- Ba2TlIO6 (space group R-3): HSE average electron effective mass 0.57 m₀
- orthorhombic AlSn3Cu2 (space group No. 42), -3.6% uniaxial strain along [010]: DFT-LDA electronic DOS in a window of about ±0.2 eV centered on the Fermi energy 0.346 states/eV per atom, energy relative to the unstrained structure 7.182 meV per atom, uniaxial stress σ (positive in tension) -3.390 GPa
- PtAsTe (space group Pmn21): r²SCAN (remark: without LO-TO splitting) maximum zone-center phonon frequency (no LO-TO splitting) 225 cm-1
- β1-Cu3Al (space group No. 225): GGA-PBEsol elastic stiffness constant C44 116.1 GPa, ν (Hill average) 0.383